[HSE06] PbRb2Cl6 (Fm-3m, no. 225): calculated least direct gap = 2.29 eV
[r2SCAN] CrSmSe3 (Pnma, no. 62): hole mass in the heaviest direction = 2.42 mₑ, holes' distance to the next band at their edge = 0.25 eV, electrons' least distance to the next band, among the states near their edge = 0.35 eV, holes' least distance to the next band, among the states near their edge = 0.00 eV, distance from the electrons' edge to the other spin's = 0.00 eV, distance from the holes' edge to the other spin's = 0.00 eV
[r²SCAN with spin-orbit coupling] Hg2Li2S3 (I-4m2, no. 119): band gap with spin-orbit coupling in r2SCAN = 0.90 eV
[r²SCAN+rVV10] TlOBr (C2/m, no. 12): formation energy = -0.71 eV per atom
[r2SCAN] HfAc2O5 (Pnma, no. 62): density = 10.30 g/cm³, cohesive energy = 7.09 eV/atom
[r2SCAN] InLiSe (Aem2, no. 39): volume = 24.3 Å³ per atom
[r²SCAN+rVV10] Al2InAs3 (Imm2, no. 44): static dielectric constant = 11.5
[r2SCAN] InAcSe2 (R-3m, no. 166): electronic permittivity = 7.16, lowest optical vibration at Γ = 36 cm⁻¹, top vibration frequency = 169 cm⁻¹
[r²SCAN, of the electrons alone, at long wavelengths] Ga3Na3S4 (C2/m, no. 12): refractive index = 2.377, birefringence = 0.501
[r2SCAN] Li3C (C2/m, no. 12): density = 0.93 g/cm³, cohesive energy = 3.04 eV/atom, states at Fermi level = 0.23 per eV per atom
[r2SCAN] WKCsO4 (Cmcm, no. 63): formation energy = -2.33 eV per atom
[r²SCAN+rVV10] AgLi4Cl5 (I4/mmm, no. 139): density-of-states mass of the electrons = 0.77 mₑ, electron mass in the lightest direction = 0.40 mₑ, electron mass in the heaviest direction = 5.93 mₑ, electrons' distance to the next band at their edge = 2.45 eV, density-of-states mass of the holes = 1.89 mₑ, hole mass in the lightest direction = 0.40 mₑ